First-principles data

| Crystal | Space group | Case | Method | Remark | Electronic density of states near the Fermi level (within about 0.4 eV) [states/eV per atom] |
|---|---|---|---|---|---|
| Sn2SiGe7 | Cm | neutral Sn vacancy (next to 3 Ge and 1 Si), 30-atom host supercell | rVV10 | - | 0.233 |
| TaSiC2 | R3m | - | optB88-vdW | - | 0.338 |
| CuInGe2O6 | R3 | - | GGA-PBE | - | 0.114 |
| Fe2P-type dinickel phosphide | - | neutral Ni vacancy (4-fold site), 27-atom host supercell | LAK | - | 0.489 |
| rock-salt hafnium carbide | - | - | vdW-DF2 | - | 0.136 |
| Hf3P2 | Pnma | neutral O interstitial, 40-atom host supercell | r²SCAN | - | 0.414 |
| CsNa4Ba | P-6m2 | - | GGA-PBEsol | - | 0.761 |
| LiZn3 | P63/mmc | neutral Zn vacancy, 24-atom host supercell | GGA-PBEsol | doubtful | 0.256 |